Relaxed structures from a DFT study of SiH3N(CH3)2 adsorbed on Ni/Si-terminated NiSi(111) precovered with 3.5 N(CH3)2 per nm²

They can include metastable forms and reference structures, such as a clean host or a free molecule. Learned potentials proposed many of the starting structures, and made any amorphous part.

A slab (C10H33N5Ni42Si49), relaxed in rev-vdW-DF2 with the first 51 atoms held:
139
Lattice="12.2077 0 0 -3.6401 9.4845 0 0 0 30" pbc="T T F"
Si 10.925 0.632 6
Si 5.643 3.794 6
Si 0.36 6.955 6
Ni 10.224 2.833 6.214
Ni 4.942 5.995 6.214
Ni -0.341 9.156 6.214
Si 5.426 0.475 6.349
Si 0.144 3.637 6.349
Si 7.069 6.798 6.349
Si 1.746 1.488 6.425
Si 8.671 4.65 6.425
Si 3.389 7.811 6.425
Ni 3.874 2.291 6.56
Ni -1.409 5.453 6.56
Ni 5.516 8.614 6.56
Si 8.455 1.331 6.774
Si 3.172 4.492 6.774
Si -2.11 7.654 6.774
Ni 6.365 2.25 7.511
Ni 1.083 5.412 7.511
Ni 8.008 8.573 7.511
Ni -0.119 1.743 7.78
Ni 6.806 4.905 7.78
Ni 1.523 8.066 7.78
Si 9.998 2.662 8.517
Si 4.716 5.824 8.517
Si -0.567 8.985 8.517
Ni 2.372 1.702 8.731
Ni 9.297 4.863 8.731
Ni 4.015 8.025 8.731
Si 6.102 0.357 8.942
Si 4.499 2.505 8.866
Si 0.82 3.518 8.942
Si -0.783 5.667 8.866
Si 7.745 6.68 8.942
Si 6.142 8.828 8.866
Ni 8.229 1.16 9.077
Ni 2.947 4.321 9.077
Ni -2.336 7.483 9.077
Si 0.603 0.2 9.291
Si 7.528 3.361 9.291
Si 2.246 6.522 9.291
Ni 10.721 1.119 10.028
Ni 5.438 4.28 10.028
Ni 0.156 7.441 10.028
Ni 4.236 0.612 10.296
Ni -1.046 3.773 10.296
Ni 5.879 6.934 10.296
Si 2.147 1.531 11.033
Si 9.072 4.692 11.033
Si 3.789 7.854 11.033
Ni 1.435 3.73 11.239
Ni 8.36 6.895 11.21
Ni 6.72 0.586 11.289
Si 8.873 1.388 11.442
Si 5.19 2.395 11.396
Si 3.58 4.529 11.409
Si -1.705 7.666 11.438
Si -0.126 5.547 11.468
Si 6.805 8.71 11.454
Ni 0.381 0.01 11.584
Ni 7.34 3.209 11.627
Ni 2.029 6.324 11.56
Si -0.329 2.223 11.75
Si 6.602 5.394 11.785
Si 1.331 8.539 11.76
Ni -0.794 9.459 12.582
Ni 9.749 3.175 12.72
Ni 4.489 6.298 12.668
Ni 3.313 2.564 12.81
Ni 4.928 8.912 12.825
Ni -2.009 5.765 12.885
Si 8.165 6.675 13.545
Ni 5.776 2.403 13.566
Si 1.28 3.399 13.589
Si 6.522 0.179 13.654
Ni 0.488 5.65 13.653
Ni 7.362 8.835 13.683
Ni -0.474 1.818 13.9
Si 4.272 4.285 13.896
Si 2.568 6.464 13.887
Ni 1.096 8.178 13.931
Si 0.933 0.009 13.951
Si 9.516 1.176 13.972
Ni 6.423 5.013 13.983
Si -1.077 7.539 14.017
Si 7.87 3.065 14.126
Si 4.137 0.944 14.303
Si -1.028 4.09 14.34
Si 5.792 7.3 14.368
N 7.414 4.135 15.596
H 8.991 5.556 15.727
H 2.378 2.584 15.924
N 3.835 1.063 16.024
H 5.906 2.7 16.054
N -1.093 4.066 16.091
N 5.463 7.42 16.079
H 4.2 5.733 16.239
H 9.998 2.285 16.349
H -0.025 5.881 16.283
H 6.745 9.072 16.341
C 8.23 5.088 16.362
H 1.622 9.057 16.465
C 6.567 3.408 16.57
C 3.004 2.067 16.664
H 7.562 5.869 16.767
C 4.474 6.639 16.8
C 10.741 2.903 16.876
C -0.283 4.99 16.872
C 5.931 8.551 16.866
C 4.617 0.298 16.983
H 3.548 7.222 16.984
H 9.039 7.619 16.957
H -0.592 2.259 17.103
H 5.95 4.129 17.133
H 5.115 9.283 17.05
H 3.618 2.827 17.193
H 0.665 4.518 17.209
H 8.735 4.583 17.202
H -3.183 9.377 17.192
H 7.204 2.854 17.286
H 2.338 1.601 17.414
H -1.686 8.452 17.489
H 5.257 0.961 17.601
C -2.789 8.433 17.6
H 0.32 9.22 17.674
H 10.306 3.217 17.844
H -0.837 5.311 17.774
H 4.874 6.328 17.785
H 6.312 8.208 17.847
H 9.212 6.149 19.012
N 9 8.246 18.982
H 11.208 0.939 19.213
C -2.673 7.037 19.585
H -1.563 7.029 19.609
Si 0.023 0.135 19.945
H 1.168 1.062 20.254
H 9.169 6.925 20.615
H 8.044 9.113 21.236

A slab (C10H33N5Ni42Si49), relaxed in rev-vdW-DF2 with the first 51 atoms held:
139
Lattice="12.2077 0 0 -3.6401 9.4845 0 0 0 30" pbc="T T F"
Si 10.925 0.632 6
Si 5.643 3.794 6
Si 0.36 6.955 6
Ni 10.224 2.833 6.214
Ni 4.942 5.995 6.214
Ni -0.341 9.156 6.214
Si 5.426 0.475 6.349
Si 0.144 3.637 6.349
Si 7.069 6.798 6.349
Si 1.746 1.488 6.425
Si 8.671 4.65 6.425
Si 3.389 7.811 6.425
Ni 3.874 2.291 6.56
Ni -1.409 5.453 6.56
Ni 5.516 8.614 6.56
Si 8.455 1.331 6.774
Si 3.172 4.492 6.774
Si -2.11 7.654 6.774
Ni 6.365 2.25 7.511
Ni 1.083 5.412 7.511
Ni 8.008 8.573 7.511
Ni -0.119 1.743 7.78
Ni 6.806 4.905 7.78
Ni 1.523 8.066 7.78
Si 9.998 2.662 8.517
Si 4.716 5.824 8.517
Si -0.567 8.985 8.517
Ni 2.372 1.702 8.731
Ni 9.297 4.863 8.731
Ni 4.015 8.025 8.731
Si 6.102 0.357 8.942
Si 4.499 2.505 8.866
Si 0.82 3.518 8.942
Si -0.783 5.667 8.866
Si 7.745 6.68 8.942
Si 6.142 8.828 8.866
Ni 8.229 1.16 9.077
Ni 2.947 4.321 9.077
Ni -2.336 7.483 9.077
Si 0.603 0.2 9.291
Si 7.528 3.361 9.291
Si 2.246 6.522 9.291
Ni 10.721 1.119 10.028
Ni 5.438 4.28 10.028
Ni 0.156 7.441 10.028
Ni 4.236 0.612 10.296
Ni -1.046 3.773 10.296
Ni 5.879 6.934 10.296
Si 2.147 1.531 11.033
Si 9.072 4.692 11.033
Si 3.789 7.854 11.033
Ni 1.431 3.73 11.241
Ni 6.719 0.567 11.256
Ni 8.337 6.891 11.266
Si 3.586 4.519 11.428
Si -1.71 7.671 11.428
Si 6.782 8.715 11.448
Si 8.872 1.36 11.457
Si 5.168 2.382 11.478
Ni 7.325 3.143 11.544
Si -0.121 5.546 11.451
Ni 0.387 0.003 11.562
Ni 2.033 6.329 11.563
Si -0.324 2.218 11.758
Si 6.589 5.365 11.777
Si 1.336 8.542 11.753
Ni 4.475 6.326 12.63
Ni -0.777 9.459 12.575
Ni 9.732 3.103 12.748
Ni -2.011 5.775 12.835
Ni 3.274 2.598 12.855
Ni 4.924 8.991 12.898
Si 6.517 0.286 13.635
Si 1.223 3.42 13.601
Ni 0.462 5.677 13.635
Si 8.152 6.555 13.626
Ni 7.431 8.8 13.613
Ni 5.72 2.52 13.698
Si 7.787 3.385 13.847
Si 0.957 0.038 13.921
Ni -0.474 1.826 13.911
Si 2.558 6.39 13.905
Ni 1.139 8.179 13.915
Si 4.182 4.366 13.983
Ni 6.342 5.084 13.957
Si -1.054 7.533 14.005
Si 4.133 0.941 14.321
Si 9.577 1.057 14.292
Si -1.1 4.139 14.302
Si 5.809 7.364 14.299
N 3.758 0.93 16.031
H 7.17 1.091 16.047
N 9.285 1.107 16.021
H 2.407 2.542 16
N -1.276 4.335 16.031
H 8.841 4.637 16.013
N 5.605 7.234 16.027
H 3.562 7.749 16.053
H 11.357 1.024 16.433
H 0.792 4.124 16.411
H 7.679 7.206 16.405
H 1.486 8.866 16.467
C 2.676 1.685 16.632
C 9.721 4.854 16.637
C 8.024 1.309 16.704
C 4.311 7.254 16.688
H 1.766 1.063 16.769
H 9.778 5.956 16.774
C 10.405 1.234 16.945
C -0.116 4.508 16.894
H 3.945 6.239 16.932
C 6.728 7.096 16.945
C 0.642 9.398 16.932
H 4.444 3.977 16.963
H 6.212 4.109 16.979
H 7.911 2.353 17.056
H 0.057 5.578 17.132
H -0.127 8.641 17.187
H 10.468 2.249 17.376
H 5.433 2.602 17.523
C 5.345 3.707 17.535
H 6.716 6.119 17.458
H 7.958 0.651 17.592
H 2.976 2.058 17.629
H 9.562 4.4 17.634
H 4.382 7.818 17.636
H 6.682 7.879 17.723
H 10.288 0.517 17.779
H -0.261 3.965 17.848
H 4.628 0.38 17.876
H 2.78 4.958 18.696
N 5.288 4.265 18.877
H 7.374 4.429 19.13
C 6.493 4.008 19.649
Si 3.763 4.411 19.678
H 6.685 2.924 19.796
H 3.195 3.12 20.205
H 6.427 4.482 20.639
H 3.941 5.33 20.84

A slab (C10H33N5Ni42Si49), relaxed in rev-vdW-DF2 with the first 51 atoms held:
139
Lattice="12.2077 0 0 -3.6401 9.4845 0 0 0 30" pbc="T T F"
Si 10.925 0.632 6
Si 5.643 3.794 6
Si 0.36 6.955 6
Ni 10.224 2.833 6.214
Ni 4.942 5.995 6.214
Ni -0.341 9.156 6.214
Si 5.426 0.475 6.349
Si 0.144 3.637 6.349
Si 7.069 6.798 6.349
Si 1.746 1.488 6.425
Si 8.671 4.65 6.425
Si 3.389 7.811 6.425
Ni 3.874 2.291 6.56
Ni -1.409 5.453 6.56
Ni 5.516 8.614 6.56
Si 8.455 1.331 6.774
Si 3.172 4.492 6.774
Si -2.11 7.654 6.774
Ni 6.365 2.25 7.511
Ni 1.083 5.412 7.511
Ni 8.008 8.573 7.511
Ni -0.119 1.743 7.78
Ni 6.806 4.905 7.78
Ni 1.523 8.066 7.78
Si 9.998 2.662 8.517
Si 4.716 5.824 8.517
Si -0.567 8.985 8.517
Ni 2.372 1.702 8.731
Ni 9.297 4.863 8.731
Ni 4.015 8.025 8.731
Si 6.102 0.357 8.942
Si 4.499 2.505 8.866
Si 0.82 3.518 8.942
Si -0.783 5.667 8.866
Si 7.745 6.68 8.942
Si 6.142 8.828 8.866
Ni 8.229 1.16 9.077
Ni 2.947 4.321 9.077
Ni -2.336 7.483 9.077
Si 0.603 0.2 9.291
Si 7.528 3.361 9.291
Si 2.246 6.522 9.291
Ni 10.721 1.119 10.028
Ni 5.438 4.28 10.028
Ni 0.156 7.441 10.028
Ni 4.236 0.612 10.296
Ni -1.046 3.773 10.296
Ni 5.879 6.934 10.296
Si 2.147 1.531 11.033
Si 9.072 4.692 11.033
Si 3.789 7.854 11.033
Ni 8.35 6.904 11.231
Ni 6.708 0.567 11.261
Ni 1.447 3.716 11.253
Si 8.863 1.389 11.442
Si 5.164 2.391 11.448
Si 3.608 4.524 11.447
Si -0.095 5.545 11.409
Si -1.7 7.679 11.395
Si 6.772 8.726 11.428
Ni 2.068 6.285 11.519
Ni -3.247 9.47 11.517
Ni 7.321 3.172 11.578
Si -0.33 2.2 11.839
Si 6.621 5.369 11.755
Si 1.299 8.515 11.806
Ni 2.833 0.003 12.611
Ni 9.85 3.153 12.584
Ni -1.985 5.752 12.811
Ni 4.493 6.264 12.796
Ni 3.286 2.674 12.895
Ni 4.931 8.959 12.89
Si 6.499 0.261 13.571
Si 1.244 3.443 13.594
Ni 0.529 5.707 13.578
Si 8.226 6.567 13.598
Ni 7.462 8.823 13.568
Ni 5.703 2.496 13.692
Si 0.927 0.207 13.802
Si 2.534 6.735 13.758
Ni 6.536 4.925 13.925
Si -1.096 7.5 13.902
Si 9.188 1.459 13.978
Ni 1.022 8.31 14.065
Ni -0.608 1.936 14.187
Si 4.286 4.352 14.195
Si 4.132 1.037 14.261
Si -1.05 4.237 14.257
Si 5.97 7.263 14.29
H 10.655 0.647 14.645
Si 7.482 2.995 14.897
N 3.639 4.487 15.846
N 4.112 0.195 15.868
H 2.729 2.591 15.98
N 5.984 7.492 16.04
H 4.22 8.644 16.02
H -1.621 9.339 16.029
H 3.537 6.576 16.054
H 6.159 0.587 16.224
N -0.938 4.403 16.229
H 1.141 4.827 16.217
Si -0.606 2.536 16.34
H 7.898 6.667 16.335
H 9.169 4.398 16.532
H 6.223 4.854 16.517
H 0.1 6.242 16.479
C 3.346 3.273 16.588
H -2.251 6.008 16.601
C 5.107 8.468 16.643
N 7.357 3.087 16.654
C 0.23 5.175 16.716
C 3.617 5.675 16.676
C -0.728 9.42 16.664
C 5.268 0.244 16.764
C 7.231 7.412 16.783
H 7.763 8.388 16.798
H 5.647 9.427 16.751
H 4.255 2.73 16.9
C 10.056 4.944 16.873
H 8.47 1.398 17.193
H 0.624 2.505 17.202
H -0.612 8.473 17.222
H 1.822 8.724 17.182
H 10.529 2.078 17.279
C 6.641 4.181 17.28
H 2.739 5.655 17.345
H 4.516 5.788 17.309
H 2.746 0.746 17.398
H 2.769 3.517 17.495
H 5.085 0.938 17.607
C 7.907 2.206 17.658
H 4.78 8.153 17.655
H 0.319 5.032 17.808
H 7.031 7.118 17.831
H 5.82 3.803 17.918
H 7.317 4.766 17.934
H 10.144 4.858 17.97
H 7.102 1.766 18.279
H 8.584 2.75 18.346

A slab (C10H33N5Ni42Si49), relaxed in rev-vdW-DF2 with the first 51 atoms held:
139
Lattice="12.2077 0 0 -3.6401 9.4845 0 0 0 30" pbc="T T F"
Si 10.925 0.632 6
Si 5.643 3.794 6
Si 0.36 6.955 6
Ni 10.224 2.833 6.214
Ni 4.942 5.995 6.214
Ni -0.341 9.156 6.214
Si 5.426 0.475 6.349
Si 0.144 3.637 6.349
Si 7.069 6.798 6.349
Si 1.746 1.488 6.425
Si 8.671 4.65 6.425
Si 3.389 7.811 6.425
Ni 3.874 2.291 6.56
Ni -1.409 5.453 6.56
Ni 5.516 8.614 6.56
Si 8.455 1.331 6.774
Si 3.172 4.492 6.774
Si -2.11 7.654 6.774
Ni 6.365 2.25 7.511
Ni 1.083 5.412 7.511
Ni 8.008 8.573 7.511
Ni -0.119 1.743 7.78
Ni 6.806 4.905 7.78
Ni 1.523 8.066 7.78
Si 9.998 2.662 8.517
Si 4.716 5.824 8.517
Si -0.567 8.985 8.517
Ni 2.372 1.702 8.731
Ni 9.297 4.863 8.731
Ni 4.015 8.025 8.731
Si 6.102 0.357 8.942
Si 4.499 2.505 8.866
Si 0.82 3.518 8.942
Si -0.783 5.667 8.866
Si 7.745 6.68 8.942
Si 6.142 8.828 8.866
Ni 8.229 1.16 9.077
Ni 2.947 4.321 9.077
Ni -2.336 7.483 9.077
Si 0.603 0.2 9.291
Si 7.528 3.361 9.291
Si 2.246 6.522 9.291
Ni 10.721 1.119 10.028
Ni 5.438 4.28 10.028
Ni 0.156 7.441 10.028
Ni 4.236 0.612 10.296
Ni -1.046 3.773 10.296
Ni 5.879 6.934 10.296
Si 2.147 1.531 11.033
Si 9.072 4.692 11.033
Si 3.789 7.854 11.033
Ni 6.718 0.565 11.247
Ni 1.429 3.731 11.243
Ni 8.339 6.891 11.265
Si 3.584 4.522 11.425
Si -1.709 7.672 11.429
Si 8.87 1.357 11.454
Si 5.169 2.384 11.475
Ni 7.324 3.146 11.542
Si -0.124 5.545 11.457
Si 6.786 8.715 11.454
Ni 0.388 0.007 11.572
Ni 2.029 6.33 11.562
Si -0.325 2.219 11.762
Si 6.59 5.367 11.774
Si 1.333 8.542 11.753
Ni 4.472 6.329 12.627
Ni -0.78 9.46 12.579
Ni 9.73 3.102 12.743
Ni 3.275 2.605 12.848
Ni -2.014 5.776 12.84
Ni 4.921 8.988 12.893
Si 6.517 0.293 13.622
Si 1.223 3.414 13.608
Ni 0.456 5.678 13.644
Si 8.148 6.562 13.626
Ni 7.426 8.803 13.625
Ni 5.724 2.534 13.69
Si 7.79 3.393 13.845
Si 0.958 0.043 13.949
Ni -0.481 1.823 13.916
Ni 6.343 5.087 13.949
Si 2.552 6.399 13.897
Ni 1.13 8.189 13.921
Si 4.188 4.374 13.98
Si -1.061 7.537 14.01
Si 4.138 0.956 14.315
Si 9.56 1.059 14.285
Si -1.103 4.131 14.302
Si 5.795 7.364 14.304
H 7.121 0.854 16.013
N 3.798 1.009 16.024
N 9.22 1.112 16.002
H 2.9 2.913 15.995
N -1.292 4.29 16.033
H 8.832 4.632 16.005
N 5.586 7.217 16.032
H 3.512 7.596 16.09
H 11.288 1.135 16.431
H 0.759 3.993 16.434
H 7.659 7.123 16.407
H 1.21 8.708 16.41
C 9.713 4.827 16.635
C 7.936 1.195 16.667
C 3.082 2.08 16.689
C 4.303 7.144 16.706
H 9.791 5.928 16.779
C -0.137 4.415 16.909
H 4.011 6.099 16.936
C 6.704 6.951 16.926
C 0.565 9.433 16.931
C 10.32 1.205 16.952
H 7.69 2.232 16.98
H 2.101 1.736 17.072
H 0.074 5.477 17.154
H 6.691 5.905 17.294
H -0.306 8.875 17.327
H 10.3 2.16 17.509
H 3.668 2.468 17.546
H 7.938 0.561 17.573
H 9.537 4.371 17.628
H 10.258 0.381 17.688
H 4.35 7.699 17.661
H 4.765 0.368 17.791
H 6.664 7.624 17.802
H -0.317 3.874 17.858
H -2.824 8.686 17.874
H 0.531 0.763 18.68
C -2.861 9.191 18.858
H 8.696 6.607 19.024
H -1.842 9.148 19.296
N 8.347 8.569 19.711
C 8.62 7.164 19.974
H 10.772 1.324 20.254
H -2.636 7.01 20.524
H 7.807 6.717 20.563
Si 11.15 0.03 20.894
H 6.304 8.746 21.321
H 11.947 0.346 22.129

A slab (C10H33N5Ni42Si49), relaxed in rev-vdW-DF2 with the first 51 atoms held:
139
Lattice="12.2077 0 0 -3.6401 9.4845 0 0 0 30" pbc="T T F"
Si 10.925 0.632 6
Si 5.643 3.794 6
Si 0.36 6.955 6
Ni 10.224 2.833 6.214
Ni 4.942 5.995 6.214
Ni -0.341 9.156 6.214
Si 5.426 0.475 6.349
Si 0.144 3.637 6.349
Si 7.069 6.798 6.349
Si 1.746 1.488 6.425
Si 8.671 4.65 6.425
Si 3.389 7.811 6.425
Ni 3.874 2.291 6.56
Ni -1.409 5.453 6.56
Ni 5.516 8.614 6.56
Si 8.455 1.331 6.774
Si 3.172 4.492 6.774
Si -2.11 7.654 6.774
Ni 6.365 2.25 7.511
Ni 1.083 5.412 7.511
Ni 8.008 8.573 7.511
Ni -0.119 1.743 7.78
Ni 6.806 4.905 7.78
Ni 1.523 8.066 7.78
Si 9.998 2.662 8.517
Si 4.716 5.824 8.517
Si -0.567 8.985 8.517
Ni 2.372 1.702 8.731
Ni 9.297 4.863 8.731
Ni 4.015 8.025 8.731
Si 6.102 0.357 8.942
Si 4.499 2.505 8.866
Si 0.82 3.518 8.942
Si -0.783 5.667 8.866
Si 7.745 6.68 8.942
Si 6.142 8.828 8.866
Ni 8.229 1.16 9.077
Ni 2.947 4.321 9.077
Ni -2.336 7.483 9.077
Si 0.603 0.2 9.291
Si 7.528 3.361 9.291
Si 2.246 6.522 9.291
Ni 10.721 1.119 10.028
Ni 5.438 4.28 10.028
Ni 0.156 7.441 10.028
Ni 4.236 0.612 10.296
Ni -1.046 3.773 10.296
Ni 5.879 6.934 10.296
Si 2.147 1.531 11.033
Si 9.072 4.692 11.033
Si 3.789 7.854 11.033
Ni 1.438 3.725 11.24
Ni 8.357 6.893 11.223
Ni 6.676 0.574 11.292
Si 8.821 1.346 11.413
Si 3.589 4.512 11.442
Si -0.103 5.547 11.431
Si -1.698 7.673 11.397
Si 6.783 8.712 11.415
Si 5.136 2.383 11.474
Ni 0.38 0.008 11.555
Ni 7.292 3.17 11.585
Ni 2.046 6.31 11.554
Si 6.609 5.383 11.731
Si -0.314 2.215 11.829
Si 1.336 8.533 11.764
Ni -0.794 9.459 12.539
Ni 9.785 3.146 12.578
Ni -1.988 5.781 12.803
Ni 4.492 6.216 12.779
Ni 3.285 2.645 12.898
Ni 4.894 8.883 12.889
Si 1.31 3.58 13.591
Ni 0.506 5.766 13.642
Si 8.203 6.578 13.579
Ni 7.373 8.814 13.573
Ni 5.721 2.399 13.69
Si 2.587 6.671 13.822
Si 9.516 1.188 13.884
Si 7.833 3.06 13.925
Ni 6.509 4.942 13.874
Ni 1.063 8.266 13.94
Si -2.715 9.361 13.87
Si -1.076 7.533 13.981
Ni -0.536 1.915 14.148
Si -1.051 4.212 14.189
Si 4.323 4.271 14.229
Si 5.902 7.232 14.322
Si 6.507 0.269 14.39
Si 3.971 0.968 14.362
H 0.871 1.285 14.697
N 3.312 0.884 15.995
H 2.23 2.69 16
N 4.16 4.318 15.991
H 8.817 4.601 16.048
H 5.497 2.726 16.137
N -1.293 4.31 16.119
N 5.962 7.383 16.08
N 6.755 0.153 16.157
Si 10.923 2.419 16.222
H 2.596 5.697 16.218
H 5.592 9.448 16.185
H 6.664 5.413 16.318
H 2.442 7.657 16.309
H 9.777 6.075 16.362
H 0.5 8.469 16.39
H 7.392 2.137 16.502
H 0.788 4.347 16.513
C 2.359 1.784 16.604
C 9.692 4.997 16.579
H -0.004 5.944 16.553
H 7.268 8.976 16.633
H 1.381 1.286 16.724
C 6.195 8.683 16.685
H 9.544 2.227 16.753
C 5 3.447 16.79
C -0.117 4.881 16.819
C 3.324 5.146 16.826
C -0.182 9.198 16.84
C 6.657 6.372 16.854
C 2.95 8.414 16.917
H 7.709 6.673 17.037
H -1.163 8.694 16.986
C 7.145 1.223 17.054
H 3.914 7.993 17.241
H -0.413 2.182 17.427
H 5.772 4.002 17.353
H 3.921 5.874 17.404
H 4.403 2.892 17.532
H 2.683 2.078 17.622
H 2.769 4.524 17.555
H 8.029 0.943 17.656
H 9.567 4.846 17.665
H 3.84 0 17.841
H 6.331 1.444 17.772
H 6.178 6.232 17.843
H 2.338 8.6 17.82
H 5.91 8.659 17.753
H -0.254 4.768 17.907
